Simulation summary

Crystal	Space group	System	Theory	Remark	Result	expt.
TiSi2-type titanium digermanide	-	under uniaxial strain of -3% in the [010] direction	r²SCAN	-	density of states N(E) averaged over approximately EF ± 0.2 eV 0.337 states/eV per atom; strain energy per atom 11.88 meV atom⁻¹; σ (uniaxial, tension positive) -8.112 GPa	-
FeGaRu	#1	-	r²SCAN	doubtful: it includes the strain energy of another functional's geometry	ΔHf -0.04 eV atom⁻¹	-
Fe₂Ga₂O₅	#164	antiferromagnetic order between adjacent (112̄0) planes	vdW-DF-cx	-	net magnetization 0.00 Bohr magnetons per atom	-
Mg₅S₄Te	#82	-	HSE06	-	ΔHf -1.42 eV atom⁻¹	-
CrPt₂	#63	-	PBEsol+DMFT	-	largest persistent d-electron local moment in the paramagnet 3.456 μB; highest instantaneous on-site magnetic moment of the d electrons 3.712 μB	-
Pb2Zn3SeTe4	I4mm	-	MACE-MPA-0 (machine-learned potential)	-	ΔHf -0.22 eV atom⁻¹	-
ZnIrBr6	P3	-	r²SCAN	doubtful: the cells may differ in a second way, such as a distortion that only some of them made, so their differences needn't come from the stated change	energy difference ΔE with respect to the R3̄ ordered configuration -14.26 meV atom⁻¹	-
Ga₂In₂P₃Sb	#8	-	SevenNet-0 (machine-learned potential)	-	lowest ω_opt(Γ) (< 0 if imaginary) 36.10 1/cm	-
Ge₂Pd₃RuSi₂	#99	biaxial ε∥ = +0.75%, (001) plane	MS0	-	net magnetization 0.07 Bohr magnetons per atom	-
AuCu2Hg	I-4m2	-	r²SCAN+SOC	-	ΔHf 0.04 eV atom⁻¹	-
pyrochlore lanthanum stannate	-	under uniaxial strain of -2% in the [001] direction	PBE0	-	calculated bandgap 5.11 eV	unstrained La2Sn2O7 (pyrochlore, Fd-3m): band gap 4.3 eV
Cd₂Se₇Zn₅	#160	-	MACE-MPA-0 (machine-learned potential)	-	bulk elastic modulus 50 GPa	-
CrMoN₄Ru₂	#187	-	PBEsol	-	average volume per atom 9.2 Å3/atom	-
M-type lutetium tantalate	#15	-	HSE06	-	lattice constant a 6.922 angstrom; cell parameter along the b axis 10.87 angstrom; cell length c 5.029 angstrom; ρ 9.723 g cm⁻³; avg. NN distance rNN 1.955 angstrom; β (conventional cell) 130.7 °	LuTaO4 (phase not stated): density 9.75 g/cm³
ZnS (zinc sulphide)	#156	+2% equibiaxial strain in (101̄0), other strain components zero	r²SCAN	-	electron effective mass m* 0.19 m_e	unstrained ZnS (phase not stated): electron mass 0.28 m_e (300 K)
Ga₂Na₂SeTe₃	#42	biaxial ε∥ = +2.4%, (010) plane	LDA	doubtful: the gap is so narrow that the bands may be inverted	hole eff. mass (directional harmonic avg.) 0.493 m_e	-